{"compound": "dissociation of adsorbed Ni(CH2CHCH2)2 into Ni(CH2CHCH2)(CH2CHCH)* and H* on the Al/Ni-terminated (110) surface of NiAl at a H precoverage of 10.7 nm⁻²", "system": "lateral cell area: 0.94 nm²", "method": "harmonic transition-state theory on r²SCAN+rVV10//rev-vdW-DF2", "remark": "the same calculation in rev-vdW-DF2 missed its lab check on clean surfaces' barriers; the layer rearranges into a higher form than its reference, and a lower one may exist; may be too fast, as any rise to the separated fragments isn't counted", "log10 of the forward rate constant in s⁻¹ (200 °C)": 0.1, "log10 of the forward rate constant in s⁻¹ (300 °C)": 2.4, "log10 of the forward rate constant in s⁻¹ (400 °C)": 3.9, "log10 of the reaction probability per collision from the gas (300 °C, if the layer doesn't block it)": -9.1}
{"compound": "clean In0.5Ga0.5As(110)", "system": "reaction AsH3(g) → AsH2* + H* (dissociative adsorption; AsH2 goes to the Ga atom and H to the As atom) at two bonded surface atoms (bare Ga and bare As), 1.46 nm² cell", "method": "rev-vdW-DF2//r²SCAN+rVV10", "remark": "r2SCAN+rVV10 missed its lab check on barriers; one random arrangement of the alloy", "activation barrier (from the adsorbed state) [eV]": 1.04, "transition-state energy (relative to the separated reactants) [eV]": 0.57, "reverse barrier [eV]": 0.72}
{"compound": "pristine Cu(100)", "system": "surface Cu atom (bonded to 8 Cu, and to N of the adsorbate; 0.1 Å above the adsorbate-free surface's top heavy atom) beside reacted N2O (split into N2 (on Cu) and O (on Cu)), adsorbed at an areal density of 0.99/nm²", "method": "PBEsol ΔSCF on r²SCAN+rVV10 geometries", "remark": "other products may be lower", "core-level Cu 2p3/2 binding energy (from the Fermi level, calibrated to one measured line) [eV]": 932.83, "core-level Cu 2p3/2 binding-energy shift (relative to the substrate's own line) [eV]": 0.02}
{"compound": "Si dangling bond back-bonded to one Ge, one O and one Si near the interface of HfO2/SiO2 on Si0.75Ge0.25(001) pseudomorphically strained to Si", "system": "0.6 Å into the Si0.75Ge0.25 from interface 1, the upper (001) face of Si0.75Ge0.25 against SiO2, total charge -1, reaction: Si-H + H in a bond of the channel → bare Si + H2", "method": "r²SCAN + harmonic transition-state theory", "remark": "one path at one site in one model; the bonds that change differ from those named; only one step of a longer route, starting from an intermediate; only H's modes are counted, with one too many at the saddle; no tunnelling; the same calculation in HSE06 missed its lab check", "kinetic isotope effect on the forward rate, hydrogen over deuterium (at 125 °C)": 2.5, "kinetic isotope effect on the forward rate, hydrogen over deuterium (at 400 °C)": 1.5, "kinetic isotope effect on the reverse rate, hydrogen over deuterium (at 125 °C)": 2.9, "kinetic isotope effect on the reverse rate, hydrogen over deuterium (at 400 °C)": 1.9}
{"compound": "monoclinic hafnia", "system": "selenium substituting for oxygen, CN = 3 O site, neutral, Se relaxed off the site, 1e20 defects per cm³, 300 K, SMRTA", "method": "HSE06 (partly with r²SCAN force constants) + T-matrix and Boltzmann transport", "remark": "the same calculation in r2SCAN missed its lab check; the host's anharmonic force constants fit less well than usual", "phonon frequency (below which 50% of the heat is carried) [THz]": 2.1, "phonon mean free path (below which 50% of the heat is carried) [nm]": 38}
{"compound": "reaction Ru(chd)(CO)3* → Ru(CO)3* + chd* on Al-terminated RuAl(100) precovered with 6.2 CH3 per nm²", "system": "1.61 nm² cell, chd: 1,3-cyclohexadiene", "method": "harmonic transition-state theory on RPBE//rev-vdW-DF2", "remark": "DFT didn't follow the whole path; may be too fast, as any rise to the separated fragments isn't counted; the reactant is unbound in this method, so this means little", "log10 of the forward rate constant in s⁻¹ (200 °C)": -11.1, "log10 of the forward rate constant in s⁻¹ (300 °C)": -7.0, "log10 of the forward rate constant in s⁻¹ (400 °C)": -4.0}
{"compound": "low-cristobalite SiO2 (101) facet terminated by single silanols at 4.9/nm²", "system": "surface O atom (bonded to Si, and to Si of the adsorbate; 0.1 Å above the adsorbate-free surface's top heavy atom) beside the adsorbed product of the step O-SiH(NMe2)2* + H2O2 → O-Si(NMe2)2(OH)* + H2O (earlier: SiH(NMe2)3 binds at O-H and loses NMe2 as HNMe2), adsorbed at an areal density of 0.61/nm²", "method": "r²SCAN+rVV10", "remark": "the product may have lower forms", "bond length O-Si [Å]": 1.60, "bond length O-Si (to the adsorbate) [Å]": 1.61}
{"compound": "bare Ru(0001)", "system": "band of the umbrella of CH3 bonded to O (one mode per cell) at the reacting site before the step OMe* → H2C=O* + H* (earlier: OMe is adsorbed alone), 1.0 nm² cell", "method": "PBEsol", "remark": "such values missed their lab check in r2SCAN+rVV10", "harmonic wavenumber [cm-1]": 1376}
{"compound": "β-Si3N4 (0001) surface without adsorbates", "system": "surface Si atom (bonded to 3 N, and to N of the adsorbate; 0.2 Å below the adsorbate-free surface's top heavy atom; Si-N 1.63 to 1.79 Å, Si-adsorbate N 1.85 Å) beside intact adsorbed Sn(NMe2)4, adsorbed at an areal density of 0.67/nm²", "method": "r²SCAN ΔSCF on r²SCAN+rVV10 geometries", "remark": "its lab check passed, but had no case like this; the surface is metastable, as it has a lower form", "core-level Si 2p3/2 binding energy (from the vacuum level of the adsorbate-free surface, calibrated to one measured line) [eV]": 106.88, "core-level Si 2p3/2 binding-energy shift (relative to the substrate's own line) [eV]": 0.07, "initial-state part of the Si 2p3/2 shift (relative to the substrate's own line) [eV]": 0.11, "final-state (screening) part of the Si 2p3/2 shift (relative to the substrate's own line) [eV]": -0.04}
{"compound": "aqueous reaction NH2OH + H15FOSi10 (SMILES O[Si]1(F)[SiH]2[SiH2][SiH]3[SiH2][SiH]([SiH2]2)[SiH2][SiH]1[SiH2]3) → H18FNO2Si10 (SMILES NO[Si](O)(F)[SiH]1[SiH2][SiH]2[SiH2][SiH2][SiH2][SiH]([SiH2]2)[SiH2]1)", "system": "undissociated species, c = 1 mol/L, pure H2O as implicit solvent only", "method": "r²SCAN-D4/SMD//B3LYP-D4", "remark": "checked against only a few measurements", "Gibbs energy of reaction at 25 °C [kJ/mol]": -63.3}
{"compound": "anatase polymorph of TiO2 with 1 Zn and 2 Ta incorporated substitutionally at Ti sites for every 16 formula units", "system": "energetically preferred among sampled configurations, mechanically free", "method": "LDA", "remark": "the same calculation in r2SCAN+rVV10 missed its lab check; the rutile cell can't hold a distortion that may lower it; these methods wrongly put other TiO2 phases below rutile", "energy relative to the rutile phase [meV per formula unit]": -14.0}
{"compound": "SiC (silicon carbide)", "space_group": "P63mc", "system": "substitutional Sc on the Si site at the Si-core 90° Shockley partial in the basal plane, 4H polytype, Burgers vector 1/3⟨1-100⟩, line along ⟨11-20⟩, glide plane (0001), core structure: glide set, with the single-period reconstruction, one defect per 12.3 Å of line", "method": "r2SCAN", "distance from Sc to its nearest atom (at the core, charge 0) [Å]": 2.09, "Löwdin charge of Sc (at the core, charge 0) [e]": 0.95, "Hirshfeld moment of Sc (at the core, charge 0) [μB]": 0.07, "distance of its best site from the core's centre (charge 0) [Å]": 0.9, "excess Voronoi volume of its best site in the clean core (charge 0) [%]": 10.5}